First-principles data

In2Al3N5 in R3m, -1% biaxial strain in the (0001) plane | r2SCAN | static dielectric constant κ: 9.6
SbNO in Cc, +1% biaxial strain in the (001) plane, other dimensions held | r2SCAN | static dielectric constant κ: 7.2
ordered Mg0.5Zn0.5S0.25Te0.75 in Pmm2 | PBEsol (remark: doubtful) | static dielectric constant κ: 9.8
Na2LiAg3C6 in R32, +0.75% uniaxial strain along [11-20] | r2SCAN | static dielectric constant κ: 5.0
BaTiAs2O8 in C2/m | r2SCAN+D3(BJ)-ATM | static dielectric constant κ: 16.0
RbK4AuSb2 in R-3m | PBEsol (remark: doubtful) | static dielectric constant κ: 14.5
NaRa2O6I in Fm-3m | r2SCAN | static dielectric constant κ: 11.7
Ba2In2O5 in I-42m | r2SCAN+D3(BJ) | static dielectric constant κ: 15.6
MgSnP2O8 in C2/m, -1% biaxial strain in the (100) plane | PBEsol | static dielectric constant κ: 8.1
AlSiCN in P3m1 | PBEsol | static dielectric constant κ: 10.0
AgZrPO5 in C2/c | r2SCAN | static dielectric constant κ: 20.4
B4 MgSe, +2% biaxial strain in the (0001) plane | r2SCAN+D3(BJ)-ATM | static dielectric constant κ: 6.9